Calculated properties

ωB97M-V//ωB97X-D3(BJ) gives the gas-phase dissociative ionization e⁻ + SiCl3(OiPr) → SiCl2(OiPr)⁺ + Cl + 2 e⁻ (remark: not checked against measurements) a 0 K thermochemical threshold energy of 11.84 eV.